| Crystal | Symmetry | System | Theory | Result |
|---|---|---|---|---|
| KLi6PO6 | R-3m, #166 | - | PBEsol | effective mass of electrons 0.51 mₑ |
| Ca3Hf2PbO9 | P-3m1, #164 | - | r2SCAN | mean atomic volume 14 A^3/atom |
| GeBi2Te4 | R-3m, #166 | - | LDA | lowest ω_opt(Γ) (< 0 if imaginary) 33.61 cm⁻¹ |
| OsGa3 | P42/mnm, #136 | at 3 GPa | r2SCAN | relative volume change -2.095 % |